DFT results

AlIn₃As₄ (space group R-3m) by rSCAN → density of states within about 0.4 eV of the Fermi level 0.443 states/eV per atom
ZnPd₄Mn₃ (space group I4/mmm) by r2SCAN+rVV10 → density of states within about 0.4 eV of the Fermi level 0.290 states/eV per atom, largest spin moment on one atom 4.240 μB
Mn₂CaBaO₅ (space group P4/mmm), neutral calcium antisite on the manganese site, 36-atom cell, from the pure elements by PBEsol (remark: not the ground state) → formation energy -1.88 eV
Ti₄O₅ (space group I4/m), substitutional tantalum impurity at the titanium site, 6.25% Ta by v2-sregTM → density of states within about 0.4 eV of the Fermi level 0.450 states/eV per atom
AlGaS₃ (space group Cmc2₁), neutral aluminum monovacancy, 30-atom cell by r2SCAN+D3(BJ) → mean outward shift of the defect site's first shell of neighbours 0.048 Å, largest shift of a host atom 0.350 Å
YbRhIn5 (space group P4/mmm), neutral C interstitial, 28-atom cell, from the pure elements by HSE06 (remark: doubtful: it includes the strain energy of another functional's geometry) → formation energy 2.58 eV
Sn₂S₃, freestanding sheet by rev-vdW-DF2 → ionization potential 5.82 eV
cubic MnCsCl₃, neutral hydrogen interstitial, 30-atom cell, from the pure elements by r2SCAN+rVV10 (remark: doubtful: it includes the strain energy of another functional's geometry) → formation energy 2.02 eV
Sn₅Pd₂Mg₄ (space group P2/m), substitutional antimony impurity at the tin site (site 2 of 3), 1 in 15 by r2SCAN (remark: doubtful: the cells may differ in a second way, such as a distortion that only some of them made, so their differences needn't come from the stated change) → mean distance from the doped site to its 12 nearest neighbours 3.231 Å
cubic CaSiO₃ perovskite (space group Pm-3m), substitutional tantalum impurity at the calcium site, 1 in 8 by r2SCAN → net spin moment of the cell 2.926 μB, largest spin moment on one atom 1.967 μB
Ir₂NpSi₂ (space group Cmme), neutral silicon monovacancy (4-fold site), 30-atom cell by MS-B86bl (remark: not the ground state) → density of states within about 0.4 eV of the Fermi level 0.735 states/eV per atom, spin polarisation near the Fermi level 32.13 %, net spin moment of the cell 19.57 μB, largest spin moment on one atom 3.224 μB
α-ZrSi (space group Pnma), (110) surface, 9.9 Å film by HSE03 → calculated band gap 0.00 eV [experiment: bulk ZrSi (B27, Pnma): band gap = 0 eV (metallic, no gap)]